formula  space group  case  method  remark  Franck–Condon relaxation energy in charge state +1 after a vertical transition from charge state 0 [eV]  electron–phonon coupling strength (Huang–Rhys factor) in charge state +1, from the geometry of charge state 0
IGZO (InGaZnO4)  P2/m, monoclinic  gallium–zinc complex (Ga(Zn)–Zn(Ga)), ordered-cation model, N↑ − N↓ equivalent to 1 μB at q = +1 and 0 μB at q = 0, q = +1 not in its lowest-energy configuration but a metastable one  DD-r2SCAN  from an extrapolated curve; such values missed their lab check  0.90  29